Crystal  Space group  System  Theory  Cubic forces at classical thermal displacements percent of harmonic  Four phonon percent of heat carrying phonons scattering  Tunnelling percent of conductivity
MoSeS  P-6m2  at 600 K  r2SCAN+rVV10  17  5  0.00